Crystal & Space group & Case & Method & Remark & Result \\
\hline
the reaction Ir(Me-amd)(CO)* → Ir(Me-amd)* + CO* on Al/Ir-terminated IrAl(110) & - & Me-amd: N,N'-dimethylacetamidinate & harmonic transition-state theory on RPBE//rev-vdW-DF2 & - & log10 of the forward rate constant in s⁻¹ at 200 °C -0.2; log10 of the forward rate constant in s⁻¹ at 300 °C 2.1; log10 of the forward rate constant in s⁻¹ at 400 °C 3.7; log10 of the reverse rate coefficient in s⁻¹ per surface site at 300 °C, for unit coverages of the reacting species -2.0 \\
gaseous B2(OH)4 & - & name: tetrahydroxydiboron & ωB97M-V without VV10//ωB97X-D3(BJ) & - & total dipole moment 0.00 D; isotropic static electronic polarizability 6.76 Å^3 \\
an O vacancy with added H near the interface of amorphous SiO2 on amorphous InGaZnO4 (model 2) & - & 6.4 Å into the amorphous InGaZnO4 from interface 2 & r2SCAN & one site in one model; includes a wider rearrangement of the stack; a lower structure may be missing; the passivant doesn't stay bonded at the defect; not checked against measurements & E_bind of H (isolated-atom reference, positive = stable against loss of the atom), EF at the amorphous InGaZnO4 VBM 4.33 eV; Eb(H) at EF = midgap of a-InGaZnO4 (vs. free H atom, Eb > 0 means bound) 3.58 eV; E_bind of H (isolated-atom reference, positive = stable against loss of the atom), EF at the amorphous InGaZnO4 CBM 2.82 eV \\
monoclinic HfO2 & P21/c & interstitial Ta, charge -2, spin 1/2, about C1 symmetry, nucleus: Ta with 5 O at 2.12 to 2.22 Å and 3 Hf at 2.56 to 2.84 Å, part of the defect and with the most spin & DD-PBE0 on HSE06 geometries & transition-metal guests' couplings missed their lab check; this charge is never the stable one; the orbital term is left out, and may be large; the isotropic part lacks core polarization & A_dip(¹⁸¹Ta) (A∥ = A_iso + 2A_dip) 41.2 MHz \\
isolated Ar⁰–Tc⁰ atom pair & - & lowest electronic state found, relative to the separated-atom limit & scalar-relativistic r2SCAN & not checked against measurements; r2SCAN's free Tc atom has a configuration that isn't the lowest in CCSD(T) & interatomic potential at 1.5 Å 15.71 eV; interatomic potential at 1.6 Å 10.67 eV; interatomic potential at 1.8 Å 5.107 eV; interatomic potential at 2 Å 2.647 eV; interatomic potential at 2.2 Å 1.259 eV; interatomic potential at 2.4 Å 0.612 eV \\
amorphous InGaZnO4 of low density (5.53 g/cm³) & - & O atom (bonded to 1 Ga and 2 Zn at 1.78 to 1.95 Å), defect-free, quenched sample 8 & HSE06 on r2SCAN geometries & such values missed their lab check; a learned potential made the glass & ¹⁷O NMR quadrupolar coupling parameter C_Q 5.38 MHz \\
Rh-enriched APB on (1 0 0) with fault vector 1/2[1 -1 1] in CsCl-type RhAl & - & - & r2SCAN & not checked against measurements & antiphase boundary energy at the chemical potential of elemental Al 4.501 J/m² \\
the reaction (CH3)3CNH* → (CH3)3CN* + H* on W(110) & - & - & optB88-vdW//rev-vdW-DF2 & not checked against measurements & ΔEr (each adsorbed species calculated separately) -1.21 eV \\
gas-phase protolysis WH2Cp2 + CH3OH → WH(CH3O)Cp2 + H2 & - & - & PW6B95-D3(BJ)//ωB97X-D3(BJ) & the same calculation in ωB97M-V missed its lab check on transition metals' reaction enthalpies & ΔH_rxn at 298 K 11.5 kJ/mol \\
vacuum-separated ZrO2 (001) slab containing 4 cation planes and constructed from the non-centrosymmetric orthorhombic structure (space group Pca2_1) & - & P ∥ c, 2 H2O(ads) per face and 1 H⁺ transferred (+ face → − face) per 27 Å² cell & r2SCAN+rVV10 & not checked against measurements; sensitive to the arrangement of H; the k-mesh can miss a band edge & electron affinity (EA) based on the bulk conduction band edge, on the face with positive polarisation charge 1.71 eV; EA (bulk band edge, negative polar face) 1.32 eV \\
amorphous SiO2 with 4.1 OH per nm² & - & reaction [CH3O3S]* + HfCl4 → Cl* + [CH3O3S]HfCl3 at a full inhibitor layer of methanesulfonic acid (bound by MeSO3H + OH* → CH3SO3* + H2O; 3.4 per nm²), less one molecule per cell,, 1.45 nm² cell, gas at 10 Pa & transition-state theory on HSE06-D3(BJ)//r2SCAN+rVV10 & not checked against measurements; an unconfirmed saddle; one patch of a glass that a learned potential made; the slab has a lower form; with estimated vibrations & decadic logarithm of the rate coefficient in s⁻¹ for reaction out of the adsorbed state at 250 °C 1.0 \\
elementary step CH3CH2CH2CH2* → CH3CH2CH2CH* + H* at the N/Ti-terminated (100) surface of TiN & - & - & rev-vdW-DF2 & not checked against measurements & ΔEr (each adsorbed species calculated separately) 1.34 eV \\
La-substituted wurtzite Al0.83Sc0.17N (8.33% cation-site substitution) & - & 0 GPa, Al36Sc8La4N48 quasirandom supercell, single configuration & r2SCAN+rVV10 & not checked against measurements & lattice parameter a 3.256 Å; cell length c 5.090 Å \\
heavily doped Si (Fd-3m) with Sb substituting for 0.781% of the host atoms (3.9×10²⁰ cm⁻³) & - & neutral dopants in a periodic supercell, undoped r2SCAN lattice parameters, without SOC & r2SCAN & not checked against measurements & calculated bandgap of the undoped material 0.779 eV \\
the reaction Nb(CH3)* → Nb* + CH3* on Si-terminated NbSi2(10-12) & - & - & rev-vdW-DF2 & this method puts whole depositions too far uphill; the surface itself rearranges & ΔEr (each adsorbed species calculated separately) -0.11 eV \\
the gas-phase reaction Si(tBu)(NMe2)3 → SiH(NMe2)3 + Me2C=CH2 & - & - & transition-state theory on r2SCAN-D4//PBE0-D3(BJ) & not checked against measurements & log10 of the HPL rate constant k∞ in s⁻¹ at 200 °C -24.8; log10 of the HPL rate constant k∞ in s⁻¹ at 300 °C -18.3; log10 of the HPL rate constant k∞ in s⁻¹ at 400 °C -13.7 \\